{"formula": "triclinic MnAs₂F₁₂", "sg": "P1̄", "xc": "PBEsol+DMFT", "largest long-lived d-shell local moment in the paramagnetic state [μB]": 4.916, "largest unscreened (instantaneous) d-shell local moment [μB]": 4.925}
{"formula": "tetragonal Ta₃Mo", "sg": "P4/nmm", "case": "(100) slab, 9.7-Å-thick slab", "xc": "HSE12s", "calculated energy gap [eV]": 0.00}
{"formula": "tetragonal Pt₄Cu₅", "sg": "I4/mmm", "case": "(100) slab, 15.8-Å-thick slab", "xc": "hybrid DFT (HSE06)", "work function φ [eV]": 4.71}
{"formula": "monoclinic Cs₂PdBi₂", "sg": "C2/c", "case": "Rb_Cs (18-fold site), 1/12 substitution", "xc": "DFT (r2SCAN)", "calculated largest energy gap near the Fermi level [eV]": 0.823, "calculated highest occupied to lowest unoccupied eigenvalue gap [eV]": 0.823}